r2SCAN+rVV10 run on TlSbO3 (P-31c) finished: modulus of rigidity = 26 GPa, Young's modulus (Y) = 65 GPa
r2SCAN+U run on rhombohedral bismuth ferrite finished: E_form = -1.53 eV per atom
r2SCAN run on Fe1 Pd6 Ti1 (P6₃/mmc, hexagonal) finished: magnetization M = 0.54 μ_B/atom
r2SCAN+U run on CrF3 (R-3c) finished: calculated density = 3.90 g cm⁻³, E_compound − E_competing phases = -209 meV/atom [lab value: density 3.8 g/cm³ (288 to 298 K)]
r2SCAN run on D019 Co₃Pt finished: calculated density = 12.88 g cm⁻³, E_compound − E_competing phases = -49 meV/atom, cohesive energy (E_coh) = 5.08 eV per atom, N(E_F) = 0.49 per eV per atom
r2SCAN run on Ti4MnGaAl2 (P4/mmm) finished: calculated density = 4.79 g cm⁻³, E_compound − E_competing phases = 55 meV/atom, cohesive energy (E_coh) = 4.38 eV per atom, N(E_F) = 0.59 per eV per atom
r2SCAN run on Cu1 S2 Y1 (I4̄2d, tetragonal) finished: calculated band gap E_g = 1.54 eV
r2SCAN run on Ga1 Sn1 Ti1 (Cmmm, orthorhombic) finished: atomic volume = 18.6 A^3/atom
LAK run on Mg1 P2 Sr1 Zn1 (P3m1, trigonal) finished: magnetization M = 0.00 μ_B/atom
r2SCAN run on Ni5 Si3 (P6₃/mcm, hexagonal) finished: modulus of rigidity = 66 GPa, Young's modulus (Y) = 176 GPa [lab value: Ni5 Si3 (phase not stated): Young's modulus 176.58 GPa]
r2SCAN+U+rVV10 run on Cr1 Mn2 S6 Sb1 (C2/m, monoclinic) finished: magnetization M = 1.10 μ_B/atom
r2SCAN+rVV10 run on O5 Sn3 Te1 (P2₁, monoclinic) finished: atomic volume = 16.2 A^3/atom
r2SCAN+rVV10 run on Au3 Mo1 P2 (P2₁/m, monoclinic), treated as non-magnetic finished: E_form = -0.25 eV per atom
PBEsol run on Al3 B6 Co20 (Fm3̄m, cubic) finished: bulk modulus B_0 = 258 GPa
r2SCAN run on CaAgTe2 (P21/c) finished: atomic volume = 28.2 A^3/atom
r2SCAN+rVV10 run on Cu2 O4 Sn1 Zn1 (Cmcm, orthorhombic) finished: calculated density = 6.44 g cm⁻³, cohesive energy (E_coh) = 4.37 eV per atom, N(E_F) = 0.027 per eV per atom